At the r²SCAN level, the (010) surface plane of orthorhombic perovskite strontium hafnate in Pnma, No. 62 shows a surface formation energy of 1.32 J m⁻². According to r²SCAN, the (1-10) surface of Ag16Al15BSe8S24 in P1 has a surface formation energy of 0.53 J m⁻². At the r²SCAN+rVV10 level, the (20-1) surface plane of monoclinic Ga2Cu2SeS3 in C2, No. 5 shows a surface formation energy of 0.70 J m⁻². At the r²SCAN level, the (001) surface plane of γ-Nb4N3 in I4/mmm, No. 139 shows a surface formation energy of 1.83 J m⁻². At the PBEsol level, the (210) surface plane of orthorhombic ScC (scandium monocarbide) in Pnma, No. 62 shows a surface formation energy of 1.71 J m⁻². At the r²SCAN+rVV10 level, the (100) surface of δ-TaN in Fm-3m shows a surface formation energy of 1.55 J m⁻². At the r²SCAN level, the (211) surface plane of cubic Co7Fe in Im-3m, No. 229 shows a surface formation energy of 2.74 J m⁻². At the r²SCAN level, the (10-17) surface plane of rhombohedral Al2ZnAg in R3m, No. 160 shows a surface formation energy of 0.94 J m⁻². According to r²SCAN+rVV10, the (001) surface plane of orthorhombic InBr (indium(I) bromide) in Cmcm, No. 63 has a surface formation energy of 0.26 J m⁻². According to r²SCAN, the (100) surface plane of triclinic Bi16SnO40S7 in P1, No. 1 has a surface formation energy of 0.48 J m⁻². At the r²SCAN level, the (11-1) surface plane of monoclinic CoHg4Ag8Ge3O16 in C2, No. 5 (remark: may be polar) shows a surface formation energy of 0.53 J m⁻². According to r²SCAN+rVV10, the (101) surface plane of tetragonal AlZn2CuSe4 in I-42m, No. 121 has a surface formation energy of 0.65 J m⁻².